Calculated properties

Ta2BaS6 in P-31m was studied in PBEsol, where its cell volume per atom equals 25.3 Å³/atom. Within HSE06, TiBa6O8 in Fm-3m is found to have a calculated Eg (direct) of 3.389 eV. 4H-zinc sulfide (+3.6% (0001) biaxial strain) was studied in PBEsol, where its lattice parameter a equals 3.923 Å, its unit-cell parameter c equals 12.13 Å, its mass per unit volume equals 4.004 g cm⁻³, its average nearest-neighbor distance equals 2.332 Å, its shortest S–neighbor distance in the first coordination shell equals 2.330 Å and its d_max from S to its first coordination shell equals 2.372 Å. In the lab, unstrained ZnS (4H, P63mc) shows a = 3.81, c = 12.46 Å. In the lab, unstrained ZnS (phase not stated) shows a density of 4.09 g/cm³ (300 K). Within optB88-vdW, ZnAu2Pd2 in I4/mmm is found to have a cell volume per atom of 16.0 Å³/atom.